When the barium ruthenium oxide BaRu2O6 (P-31m) is calculated with r²SCAN, the shear modulus is 37.6 GPa, the Young's modulus is 100 GPa, the Poisson ratio is 0.33, the density is 5.38 g/cm³, the hydrostatic bulk modulus is 90.4 GPa and the universal anisotropy index is 1.2.
We ran r2SCAN+U on the barium iron oxide Ba2FeO4 (I4/mmm) and found that its shear modulus is 48.6 GPa, its Young's modulus is 126 GPa, its Poisson ratio is 0.29, its density is 6.22 g/cm³, its hydrostatic bulk modulus is 102 GPa and its universal anisotropy index is 0.44.
We ran r²SCAN on the bismuth vanadium sulfide BiVS2 (P-1) and found that its shear modulus is 20.3 GPa, its Young's modulus is 55.0 GPa, its Poisson ratio is 0.36, its density is 6.17 g/cm³, its hydrostatic bulk modulus is 59.3 GPa and its universal anisotropy index is 6.4.
When intermetallic Mn2Al (Cmcm) is calculated with r²SCAN, the shear modulus is 57.8 GPa, the Young's modulus is 137 GPa, the Poisson ratio is 0.18, the density is 5.34 g/cm³, the hydrostatic bulk modulus is 71.2 GPa and the universal anisotropy index is 2.4.
When intermetallic LaAuGa4 (P2_1/m) is calculated with r²SCAN, the shear modulus is 30.9 GPa, the Young's modulus is 81.8 GPa, the Poisson ratio is 0.32, the density is 8.45 g/cm³, the hydrostatic bulk modulus is 76.1 GPa and the universal anisotropy index is 0.72.
We ran r²SCAN on intermetallic Ba6PdAg (R-3) and found that its shear modulus is 6.2 GPa, its Young's modulus is 15.8 GPa, its Poisson ratio is 0.28, its density is 4.01 g/cm³, its hydrostatic bulk modulus is 12.1 GPa and its universal anisotropy index is 0.48.
We ran r²SCAN on the magnesium titanium iridium boride Mg2TiIr5B2 (P4/mbm) and found that its shear modulus is 119 GPa, its Young's modulus is 306 GPa, its Poisson ratio is 0.29, its density is 13.6 g/cm³, its hydrostatic bulk modulus is 237 GPa and its universal anisotropy index is 0.13.
We ran r²SCAN on intermetallic Sc3IrPd2Al3 (P-62m) and found that its shear modulus is 28.9 GPa, its Young's modulus is 80.4 GPa, its Poisson ratio is 0.39, its density is 6.53 g/cm³, its hydrostatic bulk modulus is 123 GPa and its universal anisotropy index is 1.3.
When La2RhAu (Amm2) is calculated with r²SCAN, the shear modulus is 20.9 GPa, the Young's modulus is 57.1 GPa, the Poisson ratio is 0.37, the density is 9.32 g/cm³, the hydrostatic bulk modulus is 71.6 GPa and the universal anisotropy index is 0.52.
We ran r2SCAN+rVV10 on beta-AgI (P63mc) and found that its shear modulus is 4.0 GPa, its Young's modulus is 11.5 GPa, its Poisson ratio is 0.44, its density is 5.63 g/cm³, its hydrostatic bulk modulus is 32.1 GPa and its universal anisotropy index is 0.41. Measurements on it find a shear modulus of 4.39 GPa (wurtzite, 298 K, Hill average of measured single-crystal constants, ultrasonic pulse), a Young's modulus of 12 GPa (β), a Poisson's ratio of 0.413 (wurtzite, 298 K, Hill average of measured single-crystal constants, ultrasonic pulse), a density of 5.68 g/cm³ (iodyrite) and a bulk modulus of 23.84 GPa (wurtzite, 298 K, adiabatic, Hill average of measured single-crystal constants, ultrasonic pulse).
We ran r²SCAN on LaMg2In2 (I4/mmm) and found that its shear modulus is 34.8 GPa, its Young's modulus is 85.1 GPa, its Poisson ratio is 0.22, its density is 5.20 g/cm³, its hydrostatic bulk modulus is 51.4 GPa and its universal anisotropy index is 0.17.
We ran r²SCAN on the niobium cobalt germanide Nb4CoGe (P4/mcc) and found that its shear modulus is 107 GPa, its Young's modulus is 270 GPa, its Poisson ratio is 0.27, its density is 8.53 g/cm³, its hydrostatic bulk modulus is 194 GPa and its universal anisotropy index is 0.01.
When Na2O2·8H2O (C2/c) is calculated with r2SCAN+rVV10, the shear modulus is 12.4 GPa, the Young's modulus is 32.8 GPa, the Poisson ratio is 0.32, the density is 1.68 g/cm³, the hydrostatic bulk modulus is 28.9 GPa and the universal anisotropy index is 0.59.
We ran r2SCAN+U on lithium cobalt arsenate (Pnma) and found that its shear modulus is 48.1 GPa, its Young's modulus is 123 GPa, its Poisson ratio is 0.28, its density is 4.45 g/cm³, its hydrostatic bulk modulus is 93.1 GPa and its universal anisotropy index is 0.27.
We ran r²SCAN on intermetallic TaCrIr2 (P4/mmm) and found that its shear modulus is 145 GPa, its Young's modulus is 369 GPa, its Poisson ratio is 0.27, its density is 17.3 g/cm³, its hydrostatic bulk modulus is 270 GPa and its universal anisotropy index is 0.38.
When intermetallic CrNiPt3 (Cmcm) is calculated with r²SCAN, the shear modulus is 103 GPa, the Young's modulus is 268 GPa, the Poisson ratio is 0.30, the density is 16.5 g/cm³, the hydrostatic bulk modulus is 224 GPa and the universal anisotropy index is 0.44.